Calculated properties

HSE06-D3(BJ)//r²SCAN+rVV10 with a CCSD(T) cluster correction gives the etch step (*N)2(*NH)SiH + HCl(g) → (*N)2SiHCl···*NH2 (HCl adding across the Si-N back bond (to *NH)) on Si-H/NH-terminated β-Si3N4(0001) at 6.0 and 6.0 nm⁻² respectively (1.50 nm² cell) (remark: not checked against measurements) an energy of adsorption before reaction (negative = favourable) of -0.32 eV.